Within DFT (r2SCAN), a V_As–2H complex near the Al₂O₃/Ga-terminated GaAs(001) interface (1.7 Å below interface 1 on the GaAs side, top Al₂O₃/cation-terminated GaAs(001) interface) (remark: one site in one model; the defect moves or rebonds away from this site; includes a wider rearrangement of the stack; a lower state of another sort isn't counted; not checked against measurements) is found to have a binding energy (positive if bound) relative to 2 separate atoms of interstitial H 8.1 Å into the GaAs (Fermi level at the VBM of GaAs) of 2.52 eV and a binding energy (positive if bound) relative to 2 separate atoms of interstitial H 8.1 Å into the GaAs (Fermi level at mid-gap of GaAs) of 3.95 eV.